Computed values

PBEsol run on NbP (space group Pnma) finished: average volume per atom = 15.9 A^3/atom
PBEsol run on TiGaSi (space group No. 63) finished: average volume per atom = 14.7 A^3/atom
DD-PBE0 run on TeO3 (space group No. 167), +1.6% [0001] uniaxial strain finished: calculated direct band gap = 3.062 eV
PET-MAD-S 1.6 (machine-learned potential) run on BaLu3 (space group No. 123) finished: average volume per atom = 33.5 A^3/atom